Simulation summary

When Si_In + H near the interface of amorphous HfO2 on amorphous In2O3 (a-In2O3 side of interface 1, d = 3.1 Å) is calculated with HISS (remark: one site in one model; includes a wider rearrangement of the stack; not checked against measurements), the E_bind of H (isolated-atom reference, positive = stable against loss of the atom), same charge +2 with and without the atom is 4.89 eV, the hydrogen binding energy (positive when bound, relative to the free atom) for E_F at the top of the valence band of amorphous In2O3 is 6.12 eV, the detachment energy of hydrogen as a free atom when the Fermi level lies at midgap of amorphous In2O3 is 4.64 eV and the E_b(H) at E_F = E_C of a-In2O3 (vs. free H atom, E_b > 0 means bound) is 3.11 eV. We ran DFT (r2SCAN) on a Si DB (Ge, O and Si back bonds) + H near the interface of HfO2/SiO2 with Si0.5Ge0.5(001) pseudomorphic to Si (0.6 Å into Si0.5Ge0.5 from interface 1 (top (001) face of Si0.5Ge0.5, in contact with SiO2)) (remark: one site in one model; a lower structure may be missing; the same calculation in HSE06 missed its lab check) and found that its E_bind of H (isolated-atom reference, positive = stable against loss of the atom), same charge 0 with and without the atom is 3.55 eV, its E_b vs. free H atom (E_F = E_V of Si0.5Ge0.5, positive when bound) is 3.55 eV, its H binding energy E_b (free-atom reference, positive if bound, E_F at Si0.5Ge0.5 midgap) is 3.55 eV and its E_b vs. free H atom (E_F = E_c of Si0.5Ge0.5, > 0 if bound) is 3.55 eV. When V_O + H near the interface of a-SiO2 on a-InGaZnO4 (a-InGaZnO4 side of interface 1, d = 6.4 Å) is calculated with HISS (remark: one site in one model; not checked against measurements), the E_bind of H (isolated-atom reference, positive = stable against loss of the atom), same charge +1 with and without the atom is 3.47 eV. When a Ga dangling bond (backed by two As and one O) with added H near the interface of Al2O3 on cation-terminated In0.5Ga0.5As(001) (0.3 Å deep in In0.5Ga0.5As, measured from interface 2, its cation-terminated (001) bottom face adjoining Al2O3) is calculated with HISS (remark: one site in one model; a lower structure may be missing; not checked against measurements), the E_bind of H (isolated-atom reference, positive = stable against loss of the atom), same charge 0 with and without the atom is 3.14 eV, the E_b vs. free H atom (E_F = E_V of In0.5Ga0.5As, positive when bound) is 1.75 eV, the H binding energy E_b (free-atom reference, positive if bound, E_F at In0.5Ga0.5As midgap) is 2.17 eV and the E_b vs. free H atom (E_F = E_c of In0.5Ga0.5As, > 0 if bound) is 2.59 eV. When N_O + H near the interface of amorphous Al2O3 on amorphous InGaZnO4 (a-InGaZnO4 side of interface 2, d = 2.7 Å) is calculated with hybrid DFT (HSE06) (remark: one site in one model; includes a wider rearrangement of the stack; an unsure charge correction; its depth differs with its charge; not checked against measurements), the E_bind of H (isolated-atom reference, positive = stable against loss of the atom), same charge +3 with and without the atom is 4.30 eV, the E_bind of H (isolated-atom reference, positive = stable against loss of the atom), same charge +2 with and without the atom is 3.61 eV, the hydrogen binding energy (positive when bound, relative to the free atom) for E_F at the top of the valence band of amorphous InGaZnO4 is 5.50 eV and the detachment energy of hydrogen as a free atom when the Fermi level lies at midgap of amorphous InGaZnO4 is 4.30 eV. When an O vacancy with added H near the interface of orthorhombic Hf0.5Zr0.5O2(100) on amorphous SiO2 (depth into orthorhombic Hf0.5Zr0.5O2 from interface 1: 0.7 Å) is calculated with hybrid DFT (HSE06) (remark: one site in one model; the passivant doesn't stay bonded at the defect; its depth differs with its charge; not checked against measurements), the E_bind of H (isolated-atom reference, positive = stable against loss of the atom), same charge +2 with and without the atom is 1.11 eV. When the C_Si–H complex near the interface between SiO2 and the polar faces of 4H-SiC (0.8 Å into the 4H-SiC from its (0001) silicon-face interface with SiO2 (interface 1)) is calculated with DFT (r2SCAN) (remark: one site in one model; includes a wider rearrangement of the stack; the passivant doesn't stay bonded at the defect; not checked against measurements), the energy gained on binding a free H atom with the Fermi level at the top of the 4H-SiC valence band is 3.32 eV. We ran hybrid DFT (HSE06) on Al_In + H near the interface of amorphous Al2O3 on amorphous In3GaZn2O8 (a-In3GaZn2O8 side of interface 1, d = 6.6 Å) (remark: one site in one model; includes a wider rearrangement of the stack; not checked against measurements) and found that its hydrogen binding energy (positive when bound, relative to the free atom) for E_F at the top of the valence band of amorphous In3GaZn2O8 is 6.89 eV. We ran hybrid DFT (HSE06) on a Si dangling bond (backed by three Si, a centre of the Pb family) with added H near the interface of SiO2 on strained Si0.75Ge0.25(110), lattice-matched in-plane to Si (1.0 Å from interface 1 on the Si0.75Ge0.25 side) (remark: one site in one model; a lower structure may be missing; this method missed its lab check) and found that its E_bind of H (isolated-atom reference, positive = stable against loss of the atom), same charge 0 with and without the atom is 3.43 eV, its E_b vs. free H atom (E_F = E_V of Si0.75Ge0.25, positive when bound) is 3.43 eV, its H binding energy E_b (free-atom reference, positive if bound, E_F at Si0.75Ge0.25 midgap) is 3.43 eV and its E_b vs. free H atom (E_F = E_c of Si0.75Ge0.25, > 0 if bound) is 3.18 eV. We ran DFT (r2SCAN) on an N dangling bond (backed by three Ga) with added H near the interface of SiO2 on GaN(1-100) (1.0 Å from interface 1 on the GaN side) (remark: one site in one model; a lower structure may be missing; not checked against measurements) and found that its E_bind of H (isolated-atom reference, positive = stable against loss of the atom), same charge 0 with and without the atom is 4.92 eV, its E_b vs. free H atom (E_F = E_V of GaN, positive when bound) is 4.92 eV, its H binding energy E_b (free-atom reference, positive if bound, E_F at GaN midgap) is 4.62 eV and its E_b vs. free H atom (E_F = E_c of GaN, > 0 if bound) is 3.44 eV. When a Ga dangling bond (backed by two Sb and one O) with added H near the interface of Al2O3 on Ga-terminated GaSb(001) (0.0 Å deep in GaSb, from interface 1 at its cation-terminated top (001) face bordering Al2O3) is calculated with DFT (r2SCAN) (remark: one site in one model; a lower structure may be missing; not checked against measurements), the E_bind of H (isolated-atom reference, positive = stable against loss of the atom), same charge 0 with and without the atom is 2.94 eV, the E_b vs. free H atom (E_F = E_V of GaSb, positive when bound) is 2.81 eV, the H binding energy E_b (free-atom reference, positive if bound, E_F at GaSb midgap) is 2.91 eV and the E_b vs. free H atom (E_F = E_c of GaSb, > 0 if bound) is 2.85 eV. We ran HISS on an O vacancy with added H near the interface of amorphous HfO2 on amorphous In3GaZn2O8 (6.4 Å into the amorphous In3GaZn2O8 from interface 1) (remark: one site in one model; a lower structure may be missing; the passivant doesn't stay bonded at the defect; a nearby site is lower; a lower state of another sort isn't counted; not checked against measurements) and found that its hydrogen binding energy (positive when bound, relative to the free atom) for E_F at the top of the valence band of amorphous In3GaZn2O8 is 5.27 eV and its detachment energy of hydrogen as a free atom when the Fermi level lies at midgap of amorphous In3GaZn2O8 is 3.68 eV. We ran DFT (r2SCAN) on a Ge dangling bond (backed by two Ge and one Si) with added H near the interface of SiO2 on relaxed Si0.25Ge0.75(001) (0.5 Å from interface 2 on the Si0.25Ge0.75 side) (remark: one site in one model; a lower structure may be missing; the same calculation in HSE06 missed its lab check) and found that its E_bind of H (isolated-atom reference, positive = stable against loss of the atom), same charge 0 with and without the atom is 3.30 eV, its E_b vs. free H atom (E_F = E_V of Si0.25Ge0.75, positive when bound) is 3.10 eV, its H binding energy E_b (free-atom reference, positive if bound, E_F at Si0.25Ge0.75 midgap) is 2.86 eV and its E_b vs. free H atom (E_F = E_c of Si0.25Ge0.75, > 0 if bound) is 2.62 eV. We ran hybrid DFT (HSE06) on substitutional N at the O site with added H near the interface between amorphous Al2O3 and bixbyite In2O3(001) (2.5 Å inside the bixbyite In2O3 layer, measured from interface 1) (remark: one site in one model; the passivant doesn't stay bonded at the defect; its depth differs with its charge; not checked against measurements) and found that its E_bind of H (isolated-atom reference, positive = stable against loss of the atom), same charge +1 with and without the atom is 4.20 eV and its E_bind(H) (isolated-atom reference, exothermic positive, E_F at midgap of bixbyite In2O3) is 3.47 eV. We ran DFT (r2SCAN) on a Ga dangling bond (backed by two As and one O) with added H near the interface of Al2O3 on Ga-terminated GaAs(001) (0.5 Å deep in GaAs, measured from interface 2, its cation-terminated (001) bottom face adjoining Al2O3) (remark: one site in one model; a lower structure may be missing; not checked against measurements) and found that its E_bind of H (isolated-atom reference, positive = stable against loss of the atom), same charge 0 with and without the atom is 3.27 eV, its E_b vs. free H atom (E_F = E_V of GaAs, positive when bound) is 2.73 eV, its H binding energy E_b (free-atom reference, positive if bound, E_F at GaAs midgap) is 3.16 eV and its E_b vs. free H atom (E_F = E_c of GaAs, > 0 if bound) is 3.23 eV. When the N_Si–H complex near the Si(001)/Al2O3 interface (3.5 Å deep in Si, interface 1, top Al2O3/Si(001) interface) is calculated with hybrid DFT (HSE06) (remark: one site in one model; includes a wider rearrangement of the stack; the passivant doesn't stay bonded at the defect; not checked against measurements), the energy gained on binding a free hydrogen atom when the Fermi level lies at the valence band maximum of silicon is 2.56 eV. We ran hybrid DFT (HSE06) on an N dangling bond (backed by two Si and one Ga) with added H near the interface of Si3N4 on the polar faces of GaN (1.4 Å into amorphous Si3N4 from interface 1 (Ga face, (0001), of GaN)) (remark: one site in one model; a lower structure may be missing; not checked against measurements) and found that its E_bind of H (isolated-atom reference, positive = stable against loss of the atom), same charge 0 with and without the atom is 4.96 eV, its E_b vs. free H atom (E_F = E_V of GaN, positive when bound) is 4.96 eV, its H binding energy E_b (free-atom reference, positive if bound, E_F at GaN midgap) is 3.96 eV and its E_b vs. free H atom (E_F = E_c of GaN, > 0 if bound) is 2.35 eV. We ran HISS on Sn on Zn's site with added H near the interface of amorphous Al2O3 on amorphous InGaZn4O7 (0.3 Å into the amorphous InGaZn4O7 from interface 1) (remark: one site in one model; its depth differs with its charge; not checked against measurements) and found that its hydrogen binding energy (positive when bound, relative to the free atom) for E_F at the top of the valence band of amorphous InGaZn4O7 is 5.40 eV and its detachment energy of hydrogen as a free atom when the Fermi level lies at midgap of amorphous InGaZn4O7 is 3.70 eV. When an O vacancy with added H near the interface of amorphous Al2O3 on β-Ga2O3(-201) (a-Al2O3 side of interface 1, d = 1.1 Å) is calculated with HISS (remark: one site in one model; not checked against measurements), the E_bind of H (isolated-atom reference, positive = stable against loss of the atom), same charge +1 with and without the atom is 3.84 eV and the binding energy (positive if bound) relative to a free H atom (Fermi level at the CBM of β-Ga2O3) is 2.61 eV. When Ti_Ga + H near the interface of amorphous HfO2 on amorphous InGa3Zn2O8 (a-InGa3Zn2O8 side of interface 1, d = 3.0 Å) is calculated with HISS (remark: one site in one model; includes a wider rearrangement of the stack; not checked against measurements), the hydrogen binding energy (positive when bound, relative to the free atom) for E_F at the top of the valence band of amorphous InGa3Zn2O8 is 6.41 eV, the detachment energy of hydrogen as a free atom when the Fermi level lies at midgap of amorphous InGa3Zn2O8 is 4.51 eV and the E_b(H) at E_F = E_C of a-InGa3Zn2O8 (vs. free H atom, E_b > 0 means bound) is 2.60 eV. We ran hybrid DFT (HSE06) on a Si dangling bond (backed by three Si, a model of the Pb1 centre) with added H near the interface of nitrided SiO2 on Si(001) (0.6 Å into the Si from interface 2) (remark: one site in one model; a lower structure may be missing; this method missed its lab check) and found that its E_bind of H (isolated-atom reference, positive = stable against loss of the atom), same charge 0 with and without the atom is 3.50 eV, its energy gained on binding a free hydrogen atom when the Fermi level lies at the valence band maximum of silicon is 3.50 eV, its energy gained on binding a free hydrogen atom when the Fermi level lies at silicon mid-gap is 3.50 eV and its binding energy relative to an isolated H atom with the Fermi level at the Si conduction band minimum (positive = bound) is 3.26 eV. We ran HISS on P on Si's site with added H near the interface of HfO2/SiO2 on Si0.75Ge0.25(001) strained to Si (3.1 Å into the Si0.75Ge0.25 from interface 1, the upper (001) face of Si0.75Ge0.25 against SiO2) (remark: one site in one model; its depth differs with its charge; not checked against measurements) and found that its E_bind of H (isolated-atom reference, positive = stable against loss of the atom), same charge +1 with and without the atom is 0.69 eV. We ran DFT (r2SCAN) on a Si dangling bond (backed by three N) with added H near the interface of SiO2 on Si3N4 (2.0 Å into the amorphous Si3N4 from interface 1) (remark: one site in one model; a lower structure may be missing; not checked against measurements) and found that its E_bind of H (isolated-atom reference, positive = stable against loss of the atom), same charge 0 with and without the atom is 4.11 eV, its hydrogen binding energy (positive when bound, relative to the free atom) for E_F at the top of the valence band of amorphous Si3N4 is 3.70 eV, its detachment energy of hydrogen as a free atom when the Fermi level lies at midgap of amorphous Si3N4 is 4.11 eV and its E_b(H) at E_F = E_C of a-Si3N4 (vs. free H atom, E_b > 0 means bound) is 2.77 eV. When a Si dangling bond (backed by two Si and one O) with added H near the interface of HfO2/SiO2 on Si(001) (model 2) (0.6 Å deep in Si, interface 1, top SiO2/Si(001) interface) is calculated with DFT (r2SCAN) (remark: one site in one model; a lower structure may be missing; the same calculation in HSE06 missed its lab check), the E_bind of H (isolated-atom reference, positive = stable against loss of the atom), same charge 0 with and without the atom is 3.66 eV, the energy gained on binding a free hydrogen atom when the Fermi level lies at the valence band maximum of silicon is 3.66 eV, the energy gained on binding a free hydrogen atom when the Fermi level lies at silicon mid-gap is 3.66 eV and the binding energy relative to an isolated H atom with the Fermi level at the Si conduction band minimum (positive = bound) is 3.66 eV. We ran DFT (r2SCAN) on V_O + H near the interface of a-Al2O3 on a-InGa3Zn2O8 (a-InGa3Zn2O8 side of interface 1, d = 4.9 Å) (remark: one site in one model; a lower structure may be missing; the passivant doesn't stay bonded at the defect; includes a wider rearrangement of the stack; its depth differs with its charge; not checked against measurements) and found that its hydrogen binding energy (positive when bound, relative to the free atom) for E_F at the top of the valence band of amorphous InGa3Zn2O8 is 4.77 eV, its detachment energy of hydrogen as a free atom when the Fermi level lies at midgap of amorphous InGa3Zn2O8 is 3.92 eV and its E_b(H) at E_F = E_C of a-InGa3Zn2O8 (vs. free H atom, E_b > 0 means bound) is 3.06 eV. We ran HISS on V_O + H near the interface of a-HfO2 on a-InGaZnO4 (a-HfO2 side of interface 1, d = 1.1 Å) (remark: one site in one model; a nearby site is lower; a lower state of another sort isn't counted; a lower structure may be missing; the passivant doesn't stay bonded at the defect; includes a wider rearrangement of the stack; not checked against measurements) and found that its hydrogen binding energy (positive when bound, relative to the free atom) for E_F at the top of the valence band of amorphous InGaZnO4 is 8.78 eV, its detachment energy of hydrogen as a free atom when the Fermi level lies at midgap of amorphous InGaZnO4 is 7.01 eV and its E_b(H) at E_F = E_C of a-InGaZnO4 (vs. free H atom, E_b > 0 means bound) is 5.23 eV. When a dangling bond on twofold Al-coordinated O with H added near the interface between amorphous Al2O3 and a MoS2 monolayer (a-Al2O3 side of interface 1, d = 1.8 Å) is calculated with HISS (remark: one site in one model; a lower structure may be missing; not checked against measurements), the E_bind of H (isolated-atom reference, positive = stable against loss of the atom), same charge 0 with and without the atom is 5.49 eV, the binding energy (positive if bound) relative to a free H atom (Fermi level at the VBM of monolayer MoS2) is 5.49 eV, the binding energy (positive if bound) relative to a free H atom (Fermi level at mid-gap of monolayer MoS2) is 4.50 eV and the binding energy (positive if bound) relative to a free H atom (Fermi level at the CBM of monolayer MoS2) is 3.43 eV. When a Zn vacancy plus added H near the amorphous HfO2/amorphous InGaZn4O7 interface (a-InGaZn4O7 side of interface 1, d = 2.2 Å) is calculated with DFT (r2SCAN) (remark: one site in one model; includes a wider rearrangement of the stack; the passivant doesn't stay bonded at the defect; its depth differs with its charge; not checked against measurements), the detachment energy of hydrogen as a free atom when the Fermi level lies at midgap of amorphous InGaZn4O7 is 4.14 eV and the E_b(H) at E_F = E_C of a-InGaZn4O7 (vs. free H atom, E_b > 0 means bound) is 3.48 eV. When a dangling bond on twofold Si-coordinated N with H added near the Si3N4/Si(001) interface (a-Si3N4 side of interface 2, d = 4.2 Å) is calculated with HISS (remark: one site in one model; a lower structure may be missing; not checked against measurements), the E_bind of H (isolated-atom reference, positive = stable against loss of the atom), same charge 0 with and without the atom is 5.02 eV, the energy gained on binding a free hydrogen atom when the Fermi level lies at the valence band maximum of silicon is 4.78 eV, the energy gained on binding a free hydrogen atom when the Fermi level lies at silicon mid-gap is 4.08 eV and the binding energy relative to an isolated H atom with the Fermi level at the Si conduction band minimum (positive = bound) is 3.38 eV. We ran DFT (r2SCAN) on a Ga dangling bond (backed by three N) with added H near the interface of SiO2 on the polar faces of Al0.25Ga0.75N (0.5 Å into the Al0.25Ga0.75N from interface 1, the metal face, (0001), of Al0.25Ga0.75N against SiO2) (remark: one site in one model; a lower structure may be missing; not checked against measurements) and found that its E_bind of H (isolated-atom reference, positive = stable against loss of the atom), same charge 0 with and without the atom is 3.35 eV, its H binding energy E_b (free-atom reference, positive if bound, E_F at Al0.25Ga0.75N midgap) is 2.35 eV and its E_b vs. free H atom (E_F = E_c of Al0.25Ga0.75N, > 0 if bound) is 3.35 eV. When Cl on S's site with added H near the interface of amorphous HfO2 on monolayer MoS2 (within 1L MoS2, 1.3 Å away from interface no. 1) is calculated with HSE06+D3(BJ) (remark: one site in one model; includes a wider rearrangement of the stack; a broken-symmetry spin state; its depth differs with its charge; not checked against measurements), the E_bind of H (isolated-atom reference, positive = stable against loss of the atom), same charge -2 with and without the atom is 1.74 eV. We ran HSE06+D3(BJ) on an O dangling bond (backed by one Hf) with added H near the interface of amorphous HfO2 on monolayer WSe2 (a-HfO2 side of interface 1, d = 1.3 Å) (remark: one site in one model; a lower structure may be missing; not checked against measurements) and found that its E_bind of H (isolated-atom reference, positive = stable against loss of the atom), same charge 0 with and without the atom is 5.42 eV, its binding energy (positive if bound) relative to a free H atom (Fermi level at the VBM of monolayer WSe2) is 5.07 eV, its binding energy (positive if bound) relative to a free H atom (Fermi level at mid-gap of monolayer WSe2) is 4.50 eV and its binding energy (positive if bound) relative to a free H atom (Fermi level at the CBM of monolayer WSe2) is 3.63 eV.